Calculated properties

an O vacancy with added NH near the interface of amorphous HfO2 on amorphous InGaZn4O7, 0.6 Å into the amorphous InGaZn4O7 from interface 1 by r2SCAN (remark: one site in one model; a metastable level in HSE06; the glass itself may hold the carrier; the passivant doesn't stay bonded at the defect; includes a wider rearrangement of the stack; an unsure charge correction; the same calculation in HSE06 missed its lab check) -> thermodynamic charge-state transition energy (+5/+4) measured from the valence band top of amorphous InGaZn4O7 1.14 eV
Ga interstitial near the amorphous Al2O3/amorphous InGaZn4O7 interface, depth of 4.6 Å in amorphous Al2O3 from interface 2, 4 O neighbor(s) in charge state +3, 1 O neighbor(s) in charge state +1 by HSE06 (remark: one site in one model; one charge is only metastable; includes a wider rearrangement of the stack; the defect moves or rebonds away from this site; not converged with the cell's size; its depth differs with its charge; this method missed its lab check) -> thermodynamic charge-state transition energy (+3/+2) measured from the valence band top of amorphous InGaZn4O7 5.29 eV, CTL (+3/+2) depth below the a-InGaZn4O7 CBM -2.81 eV, thermodynamic charge-state transition energy (+3/+2) measured from the valence band top of amorphous Al2O3 5.13 eV, CTL (+3/+2) depth below the a-Al2O3 CBM 0.31 eV, thermodynamic charge-state transition energy (+3/+1) measured from the valence band top of amorphous InGaZn4O7 3.85 eV, CTL (+3/+1) depth below the a-InGaZn4O7 CBM -1.38 eV